The reaction Hf-O + HBr → Hf-Br + H-O of one molecule with one Hf-O bond in a-HfO2 (at one 2.26 Å bond picked as typical, with the attacked Hf bonded to 7 O, and the leaving O to 4 Hf at angles of 103°, 114° and 137° to the bond, in the product) was studied in r2SCAN+rVV10 (remark: a learned potential made the glass; other bonds change too; the molecule falls apart with no barrier), where its net atomic charge on the attacked Hf (Bader) equals 2.58 e, its atoms-in-molecules (AIM) net charge of the leaving oxygen equals -1.31 e, its AIM charge on the bromine atom from the reactant molecule equals -0.62 e and its Bader charge q(H) of the transferred atom equals 0.63 e.